DFT results

- a-SiO2 with a surface OH coverage of 4.1 per nm², HfCl4 adsorbed on a full inhibitor layer of CF3COOH (bound by CF3COOH + OH* → C2O2F3* + H2O; 3.4 per nm²), less one molecule per cell,, 1.45 nm² cell, gas at 10 Pa: transition-state theory on optB88-vdW//r²SCAN+rVV10 (remark: not checked against measurements; one patch of a glass that a learned potential made; the slab has a lower form; with estimated vibrations) log10 of the equilibrium fractional coverage by the intact molecule, ignoring reactions (250 °C) -5.0